Compound & Space group & Case & Functional & Result \\
\hline
Mo & Im-3m, #229 & ordered substitutional alloy with Se occupying 1/16 of the Mo sites, neutral Mo15Se cell of symmetry Pm-3m & RPBE & mean lattice constant a (of the host's cell) 3.176 Å \\
Cu & Fm-3m & ordered alloy with Ir on 1 of 16 Cu sites, neutral Cu15Ir cell of symmetry Im-3m & r2SCAN meta-GGA & mean lattice constant a (of the host's cell) 3.596 Å \\
Ge & Fd-3m, #227 & ordered substitutional alloy with Sb occupying 1/16 of the Ge sites, neutral Ge15Sb cell of symmetry R3m & DFT (PBEsol) & mean lattice constant a (of the host's cell) 5.759 Å \\
Ru & P6_3/mmc, #194 & ordered substitutional alloy with Nb occupying 1/16 of the Ru sites, neutral Ru15Nb cell of symmetry P-6m2 & RPBE & mean lattice constant a (of the host's cell) 2.747 Å; mean lattice constant c (of the host's cell) 4.347 Å \\
W & Im-3m, #229 & ordered substitutional alloy with Os occupying 1/16 of the W sites, neutral W15Os cell of symmetry Pm-3m & DFT (PBEsol) & mean lattice constant a (of the host's cell) 3.147 Å \\